Calculated properties

* Na2Tl7 (space group P-31m): r2SCAN meta-GGA width of the hyperbolic region 0.00 eV, absorptive part ε_2 of the interband dielectric function averaged from 800 to 2500 nm 62
* BaMgPd (space group Cmcm): r2SCAN+rVV10 width of the hyperbolic region 0.00 eV, absorptive part ε_2 of the interband dielectric function averaged from 800 to 2500 nm 32
* Sc4Rh3Pd (space group P4/mmm): r2SCAN meta-GGA width of the hyperbolic region 0.00 eV, absorptive part ε_2 of the interband dielectric function averaged from 800 to 2500 nm 32
* ScIrGa4Al (space group P4/mmm): r2SCAN meta-GGA width of the hyperbolic region 0.00 eV, absorptive part ε_2 of the interband dielectric function averaged from 800 to 2500 nm 32
* ScMn2Al (space group P4mm): r2SCAN meta-GGA width of the hyperbolic region 0.00 eV, absorptive part ε_2 of the interband dielectric function averaged from 800 to 2500 nm 36
* Mg5PtAu4 (space group P4/mmm): r2SCAN meta-GGA width of the hyperbolic region 0.00 eV, absorptive part ε_2 of the interband dielectric function averaged from 800 to 2500 nm 34
* ordered Ga0.7Al0.3 (space group P-1): r2SCAN meta-GGA width of the hyperbolic region 0.00 eV, absorptive part ε_2 of the interband dielectric function averaged from 800 to 2500 nm 122
* LaPt2Sn (space group P63/mmc): r2SCAN meta-GGA width of the hyperbolic region 0.00 eV, absorptive part ε_2 of the interband dielectric function averaged from 800 to 2500 nm 22
* La2CuN (space group Cmcm): r2SCAN meta-GGA width of the hyperbolic region 0.00 eV, absorptive part ε_2 of the interband dielectric function averaged from 800 to 2500 nm 28
* Ni2PtSi (space group Fmmm): r2SCAN meta-GGA width of the hyperbolic region 0.00 eV, absorptive part ε_2 of the interband dielectric function averaged from 800 to 2500 nm 45
* BaRhIrGa2 (space group I-4m2): r2SCAN meta-GGA width of the hyperbolic region 0.00 eV, absorptive part ε_2 of the interband dielectric function averaged from 800 to 2500 nm 34
* Y3Ru2Pd (space group P4/mmm): r2SCAN meta-GGA width of the hyperbolic region 0.00 eV, absorptive part ε_2 of the interband dielectric function averaged from 800 to 2500 nm 33